Simulation summary

Crystal  Space group  Method  Result
YbNi2  Fd-3m  r²SCAN  bulk modulus 119 GPa
LiNbO3-type zinc metastannate  R3c  r2SCAN+rVV10, averaged at 300 K  mean hole mass 3.35 mₑ